Calculated properties

[r2SCAN] As-on-Ge defect in atomic layer 2 (site 2, next to 4 Ge atoms) of the Ge/amorphous Ti0.50Ge0.50 junction, sample 1: extra volume due to the impurity atom = 0.842 Å3, residual energy (dopant removed) = -0.00025 eV, size of the volume change retained after the dopant is taken out = 0.11 Å3
[r2SCAN] In-doped a-Ti0.50(Si,Ge)0.50/Si0.5Ge0.5 contact (sample 9, dopant on Ge site 4 in plane 3, with 2 Ge and 2 Si neighbors): extra volume due to the impurity atom = 3.74 Å3, residual energy (dopant removed) = 0.00086 eV, size of the volume change retained after the dopant is taken out = 0.25 Å3
[r2SCAN] Sb for Si in plane 3 (site 1, with 4 Si as neighbours) at a contact of amorphous Ti0.50Si0.50 on Si, sample 17: extra volume due to the impurity atom = 9.23 Å3, residual energy (dopant removed) = 0.00083 eV, size of the volume change retained after the dopant is taken out = 0.11 Å3
[r2SCAN] P for Si in plane 1 (site 3, with 3 Ni, 2 Ge and 1 Si as neighbours) at a contact of amorphous Ni0.50(Si,Ge)0.50 on Si0.5Ge0.5, sample 3: extra volume due to the impurity atom = -2.61 Å3, residual energy (dopant removed) = 0.0019 eV, size of the volume change retained after the dopant is taken out = 0.074 Å3
[r2SCAN] Ga dopant occupying Si site 1 in layer 2 of an amorphous Ti0.50(Si,Ge)0.50 contact to Si0.5Ge0.5 (3 Ge and 1 Si nearest neighbors, sample 4): extra volume due to the impurity atom = 1.25 Å3, residual energy (dopant removed) = 0.00036 eV, size of the volume change retained after the dopant is taken out = 0.30 Å3
[r2SCAN] B for Ge in plane 4 (site 3, with 3 Ge and 1 Si as neighbours) at a contact of amorphous Ti0.33(Si,Ge)0.67 on Si0.5Ge0.5, sample 2: extra volume due to the impurity atom = -13.4 Å3, residual energy (dopant removed) = -0.00040 eV, size of the volume change retained after the dopant is taken out = 0.13 Å3
[r2SCAN] Sb-on-Si defect in atomic layer 1 (site 1, next to 4 Si atoms) of the Si/amorphous Ni0.50Si0.50 junction, sample 3: extra volume due to the impurity atom = 7.60 Å3, residual energy (dopant removed) = 0.00085 eV, size of the volume change retained after the dopant is taken out = 0.24 Å3
[r2SCAN] As_Ge defect with 5 Ti, 1 Ge and 3 Si neighbours in amorphous Ti0.50(Si,Ge)0.50 at its contact with the Si0.5Ge0.5 substrate (site 17, wide sample 3): extra volume due to the impurity atom = -0.0513 Å3, residual energy (dopant removed) = 5e-05 eV, size of the volume change retained after the dopant is taken out = 0.12 Å3
[r2SCAN] B-on-Si defect in atomic layer 4 (site 4, next to 4 Si atoms) of the Si/amorphous Ti0.50Si0.50 junction, sample 14: extra volume due to the impurity atom = -10.9 Å3, residual energy (dopant removed) = 6e-05 eV, size of the volume change retained after the dopant is taken out = 0.23 Å3
[r2SCAN] a-Ti0.50Si0.50/Si contact with Si-site S in the film (wide sample #3, site #1, neighbors 2 × Ti, 3 × Si): extra volume due to the impurity atom = 6.62 Å3, residual energy (dopant removed) = 0.0013 eV, size of the volume change retained after the dopant is taken out = 0.0048 Å3
[r2SCAN] sample 4 of the a-Ti0.50(Si,Ge)0.50/Si0.5Ge0.5 contact stack with Al in place of Ge in the film (site 3, coordination shell of 4 Ti, 2 Ge and 1 Si): extra volume due to the impurity atom = 1.89 Å3, residual energy (dopant removed) = 0.00010 eV, size of the volume change retained after the dopant is taken out = 0.39 Å3
[r2SCAN] Al for Si in plane 2 (site 1, with 1 Ti and 4 Si as neighbours) at a contact of amorphous Ti0.50Si0.50 on Si, sample 7: extra volume due to the impurity atom = 4.80 Å3, residual energy (dopant removed) = 0.00036 eV, size of the volume change retained after the dopant is taken out = 0.16 Å3